Computed values

* pyrite-type GeN2: DFT-r2SCAN ρ_calc 6.53 g/cm³, energy above the lowest-energy combination of other phases 325 meV per atom, cohesive energy of the solid 4.29 eV per atom
* Al5As3Se3 (Pmm2): r2SCAN+rVV10 ρ_calc 3.79 g/cm³, energy above the lowest-energy combination of other phases 8 meV per atom, cohesive energy of the solid 4.05 eV per atom